ScMn2Pd9 in P4/mmm
functional: r2SCAN
field gradient Vzz (Sc): -0.22 ×10²¹ V/m²
field gradient's asymmetry (Sc): 0.00
quadrupole coupling size (Sc): 1.16 MHz
highest NQR line (Sc): 0.248 MHz
field gradient Vzz (Mn): 0.03 ×10²¹ V/m²

Zr2As2SeS in No. 44
functional: r2SCAN
field gradient Vzz (S): -1.43 ×10²¹ V/m²
field gradient's asymmetry (S): 0.06
quadrupole coupling size (S): 2.40 MHz
highest NQR line (S): 1.20 MHz

LaNiGeSi in Cmcm
functional: r2SCAN
field gradient Vzz (Si): -4.06 ×10²¹ V/m²
field gradient's asymmetry (Si): 0.29

FeSrIO6 in No. 149
functional: r2SCAN
field gradient Vzz (Sr): -4.55 ×10²¹ V/m²
field gradient's asymmetry (Sr): 0.00
quadrupole coupling size (Sr): 33.6 MHz
highest NQR line (Sr): 5.60 MHz
field gradient Vzz (Fe): 2.89 ×10²¹ V/m²
field gradient's asymmetry (Fe): 0.02

Cd4OF6 in No. 137
functional: r2SCAN
field gradient Vzz (Cd): -11.1 ×10²¹ V/m²
field gradient's asymmetry (Cd): 0.19
field gradient Vzz (O): -1.64 ×10²¹ V/m²
field gradient's asymmetry (O): 0.00
quadrupole coupling size (O): 1.01 MHz
highest NQR line (O): 0.304 MHz

TiGaCuSe3 in No. 63
functional: r2SCAN
field gradient Vzz (Ga): 0.76 ×10²¹ V/m²
field gradient's asymmetry (Ga): 0.05
quadrupole coupling size (Ga): 3.14 MHz
highest NQR line (Ga): 1.57 MHz
field gradient Vzz (Cu): -0.29 ×10²¹ V/m²
field gradient's asymmetry (Cu): 0.21

AgHfSc4 in No. 123
functional: r2SCAN
field gradient Vzz (Hf): 7.13 ×10²¹ V/m²
field gradient's asymmetry (Hf): 0.00
quadrupole coupling size (Hf): 581 MHz
highest NQR line (Hf): 124 MHz
field gradient Vzz (Ag): -2.81 ×10²¹ V/m²
field gradient's asymmetry (Ag): 0.00

Rh2Mg4La in No. 136
functional: r2SCAN
field gradient Vzz (La): 3.46 ×10²¹ V/m²
field gradient's asymmetry (La): 0.10
quadrupole coupling size (La): 17.2 MHz
highest NQR line (La): 3.68 MHz
field gradient Vzz (Mg): 1.78 ×10²¹ V/m²
field gradient's asymmetry (Mg): 0.84

La2LiCsS4 in No. 63
functional: r²SCAN+rVV10
field gradient Vzz (Cs): -3.92 ×10²¹ V/m²
field gradient's asymmetry (Cs): 0.56
quadrupole coupling size (Cs): 0.325 MHz
highest NQR line (Cs): 0.067 MHz
field gradient Vzz (Li): -0.07 ×10²¹ V/m²
field gradient's asymmetry (Li): 0.57

β-copper(II) pyrovanadate in No. 15
functional: r2SCAN
field gradient Vzz (Cu): -14.2 ×10²¹ V/m²
field gradient's asymmetry (Cu): 0.44
quadrupole coupling size (Cu): 75.7 MHz
highest NQR line (Cu): 39.1 MHz
field gradient Vzz (V): 3.29 ×10²¹ V/m²
field gradient's asymmetry (V): 0.40

Rh5Mo in No. 65
functional: r2SCAN
field gradient Vzz (Mo): 1.51 ×10²¹ V/m²
field gradient's asymmetry (Mo): 0.33
quadrupole coupling size (Mo): 0.801 MHz
highest NQR line (Mo): 0.236 MHz

In2BiRbBr6 in No. 146
functional: r²SCAN+rVV10
field gradient Vzz (Rb): 4.14 ×10²¹ V/m²
field gradient's asymmetry (Rb): 0.00
quadrupole coupling size (Rb): 13.4 MHz
highest NQR line (Rb): 6.68 MHz
field gradient Vzz (Bi): 0.099 ×10²¹ V/m²
field gradient's asymmetry (Bi): 0.00

Sn3WV12 in No. 47
functional: r2SCAN
field gradient Vzz (W): -5.86 ×10²¹ V/m²
field gradient's asymmetry (W): 0.39

MnFe3Sb2(PO4)6 in P1
functional: r²SCAN+U
field gradient Vzz (Mn): 2.07 ×10²¹ V/m²
field gradient's asymmetry (Mn): 0.78
quadrupole coupling size (Mn): 16.5 MHz
highest NQR line (Mn): 4.53 MHz

TlBa2LaCu2O7 in Pmm2
functional: r²SCAN+U
field gradient Vzz (La): -11.2 ×10²¹ V/m²
field gradient's asymmetry (La): 0.00
quadrupole coupling size (La): 55.6 MHz
highest NQR line (La): 11.9 MHz
field gradient Vzz (Cu): -9.02 ×10²¹ V/m²
field gradient's asymmetry (Cu): 0.04

Ba3LaRu2O9 in P63/mmc
functional: r2SCAN
field gradient Vzz (La): -8.89 ×10²¹ V/m²
field gradient's asymmetry (La): 0.00
quadrupole coupling size (La): 44.3 MHz
highest NQR line (La): 9.49 MHz
field gradient Vzz (Ru): -10.1 ×10²¹ V/m²
field gradient's asymmetry (Ru): 0.07